{"formula": "free-standing HfO2 slab (parent phase: polar orthorhombic Pca21, orientation: (001), cation layers: 2)", "case": "1 by 2 cell, polar axis c, positive face gains and negative face loses 1 O²⁻ per 52 Å² cell, face names follow the film's polarization when cut", "xc": "one-shot HSE06 on r2SCAN+rVV10 orbitals and geometries", "remark": "not checked against measurements; the film left that phase as it relaxed, and what it became depends on the search", "slab energy in excess of the bulk crystal divided by the total area of both surfaces [J/m2]": 1.269, "E − E(bulk monoclinic P21/c) [meV per cation]": 1109.4}
{"formula": "free-standing Hf0.5Zr0.5O2 slab (parent phase: polar orthorhombic Pca21, orientation: (011), cation layers: 8)", "case": "polar axis along c, alternating Hf and Zr planes, clean surfaces labeled by the as-cut polarization", "xc": "r2SCAN+rVV10", "remark": "not checked against measurements; the film left that phase as it relaxed, and what it became depends on the search", "slab energy in excess of the bulk crystal divided by the total area of both surfaces [J/m2]": 1.680, "E − E(bulk monoclinic P21/c) [meV per cation]": 530.1, "difference in vacuum energy level, positively poled face minus negatively poled face [eV]": 0.00}
{"formula": "free-standing ZrO2 slab (parent phase: polar orthorhombic Pca21, orientation: (001), cation layers: 6)", "case": "polar c axis, 2 O replaced by NH per 27 Å² cell on each surface, faces labeled by the as-cut polarization", "xc": "one-shot HSE06 on r2SCAN+rVV10 orbitals and geometries", "remark": "not checked against measurements; the film left that phase as it relaxed, and what it became depends on the search", "surface excess energy per unit area, averaged over the top and bottom surfaces and referenced to the crystal and free NH3 and H2O at 0 K [J/m2]": 2.672, "E − E_ref (ref.: bulk monoclinic P21/c with isolated NH3 and H2O at 0 K) [meV per cation]": 804.3}